First-principles data

When the reaction NH3 → NH2* + H* (dissociative adsorption) on clean β-Ga2O3(010) (in-plane supercell area 1.37 nm²) is calculated with r2SCAN+rVV10, the transition-state Bader charge of the reacting Ga atom is 1.91 e, the transition-state Bader charge of the reacting O atom is -1.27 e, the transition-state Bader charge of the reacting N atom is -1.37 e and the transition-state Bader charge of the reacting H atom is 0.62 e.